cesium cadmium hydride Cs₃CdH₅ (I4/mcm, tetragonal), gallium substituting for cadmium, sublattice concentration 1/4 by r2SCAN -> calculated width of the largest electronic gap close to E_F 2.860 eV, calculated HOMO-LUMO gap 0.000 eV
CaZnAs (C2/m), (010) surface, 12.6 Å film by HSE06 -> IP 3.53 eV
zirconium nickel silicide ZrNiSi (P4/nmm, tetragonal), (001) facet, slab thickness = 19.0 Å by HSE06 -> density of states within about 0.2 eV of the Fermi energy 0.311 states/eV per atom
intermetallic HfPdGa₂ (Pnma, orthorhombic), (100) facet, slab thickness = 9.8 Å by PET-MAD-S 1.6 (machine-learned potential) -> γ_surf 1.79 J/m^2
Ge₇SSe₂Te₄ (Cm, monoclinic), bismuth substituting for tellurium (site 2 of 4), sublattice concentration 1/12 by LAK (remark: doubtful: it includes the strain energy of another functional's geometry) -> substitutional energy 0.75 eV
sodium thallium bromide Na₂Tl₃Br₅, slab cut parallel to the (100) plane, ca. 13 Å thick, in the ordered crystal's own setting, outermost Tl sites occupied by Ag by HSE12+SOC -> calculated lowest direct band-gap energy E_dir 3.799 eV
titanium vanadium carbide Ti₂VC₃ (I4/mmm, tetragonal), nitrogen substituting for carbon (next to 5 Ti and 1 V), 16.7% N-doped by BEEF-vdW -> density of states within about 0.4 eV of the Fermi energy 0.421 states/eV per atom
K2NbCl6 (P4/mnc) by r2SCAN -> density of states within about 0.4 eV of the Fermi energy 0.807 states/eV per atom
intermetallic CoCu₇ (P2₁/m, monoclinic), (010) facet, slab thickness = 5.0 Å by HSEsol (remark: doubtful: the result may have an error that comes from the set-up or the analysis) -> maximum spin magnetic moment on a single atom 2.017 μ_B
ordered YPt₅Al₀.₅Ga₁.₅ (Amm2, orthorhombic) by PET-OMAD-S (machine-learned potential) -> E_f -0.89 eV/atom
intermetallic Fe₃Ir₈ (C2/m, monoclinic), (100) facet, slab thickness = 12.2 Å by HISS (remark: doubtful: it includes the strain energy of another functional's geometry) -> γ_surf 3.25 J/m^2
ordered Hg₀.₂Zn₀.₈S₀.₄Te₀.₆ (Cm, monoclinic), (010) facet, slab thickness = 4.1 Å by r2SCAN -> IP 5.82 eV
ordered Mg₀.₁₂₅Zn₀.₈₇₅O (C2, monoclinic) by r2SCAN -> lattice parameter along the a axis 10.18 Å, unit-cell parameter b 4.553 Å, c lattice constant 9.105 Å
Ca2Rh3As (R-3m), neutral As-on-Rh antisite, 24-atom cell by HSE06 -> density of states within about 0.4 eV of the Fermi energy 0.337 states/eV per atom
intermetallic WRu₃ (I4/mmm, tetragonal), (100) facet, slab thickness = 3.8 Å by PBEsol -> density of states within about 0.2 eV of the Fermi energy 1.575 states/eV per atom
magnesium gallium bismuth oxide Mg₂GaBiO₆ (R3, rhombohedral), neutral gallium vacancy, 40-atom simulation cell, with respect to the elemental phases by PET-OMat-S (machine-learned potential) -> defect formation enthalpy ΔH_f 9.07 eV
ordered W₀.₂₅Mo₀.₇₅Se₁.₅Te₀.₅ (Pmm2, orthorhombic), antimony substituting for tellurium, sublattice concentration 1/4 by r²SCAN+rVV10 (remark: doubtful: it includes the strain energy of another functional's geometry) -> substitutional energy 1.35 eV
MnHfAs₂O₈ (I4̄m2, tetragonal), neutral oxygen vacancy (3-fold site), 36 atoms per supercell by r2SCAN (remark: not the ground state) -> maximum change in position of a host atom 0.392 Å
intermetallic CaMgSc₂Zn₄ (R3̄m, rhombohedral), neutral calcium vacancy, 32 atoms per supercell by r2SCAN -> density of states within about 0.4 eV of the Fermi energy 0.538 states/eV per atom
ordered Ta₀.₅Nb₀.₅Ru₃ (I4/mmm, tetragonal), neutral niobium vacancy, 32 atoms per supercell by r2SCAN -> density of states within about 0.4 eV of the Fermi energy 1.115 states/eV per atom
ordered YTe₀.₅S₀.₅ (R3m, rhombohedral), (112̄0) facet, slab thickness = 5.9 Å by WC -> density of states within about 0.2 eV of the Fermi energy 0.658 states/eV per atom
intermetallic TaNbNi (Fmmm, orthorhombic), neutral nickel vacancy, 36 atoms per supercell by HSE06 -> density of states within about 0.4 eV of the Fermi energy 0.735 states/eV per atom
ordered In₀.₅Ga₁.₅NAs (P3m1, trigonal), (112̄0) facet, slab thickness = 5.4 Å by HSE06 (remark: doubtful: it includes the strain energy of another functional's geometry) -> γ_surf 0.14 J/m^2
Ti2Sn (P63/mmc), Mg substituting for Ti (11-fold site), 1 in 24 by HSE06 -> density of states within about 0.4 eV of the Fermi energy 0.505 states/eV per atom